* CuSb(PO4)2 [P21/m]: r²SCAN sizes of spin moments (with spin-orbit coupling, Cu) 0.68 μB